| formula | space group | case | theory | result |
|---|---|---|---|---|
| Al3Co4Fe | P4/mmm | - | TM | N(E) within ~0.4 eV of E_F 0.382 states/eV per atom; spin polarisation of the electronic states near the Fermi level 15.87 %; maximum local spin moment 2.812 μ_B |
| ZrCr6Ge6 | P6/mmm | - | DFT-PBEsol | N(E) within ~0.4 eV of E_F 0.839 states/eV per atom; Voigt–Reuss–Hill shear modulus 118.3 GPa; polycrystalline Young's modulus (Hill) 295.0 GPa; elastic stiffness constant C11 351.0 GPa; elastic stiffness constant C12 115.9 GPa; elastic stiffness constant C13 100.2 GPa |
| InMg2N | R-3m | v_In⁰ center, 28-atom cell | DFT-PBEsol | N(E) within ~0.4 eV of E_F 0.282 states/eV per atom |
| Au3InSc4 | C2/m | - | mBEEF | N(E) within ~0.4 eV of E_F 0.676 states/eV per atom |